First-principles data

| Formula | System | Functional | Remark | Result |
|---|---|---|---|---|
| interstitial H in amorphous In-Sn-Zn oxide (In:Sn:Zn = 4:1:1) | 150-atom sample no. 1, Fermi level at the conduction band minimum, against ½H2 | HSE06 | a learned potential made the glass; not checked against measurements; includes a lasting rearrangement of the glass | E_form at the most stable site (OH beside 2 trapped e⁻, q = -1) 0.25 eV |
| oxygen vacancy in amorphous mixed In–Zn oxide, metal ratio In:Zn = 1:2 | E_F at CBM, ½O₂ as reference state, 156-atom structure no. 5 | DD-PBE0 | a learned potential made the glass; not checked against measurements | formation energy at the most stable site in charge state +2 2.13 eV |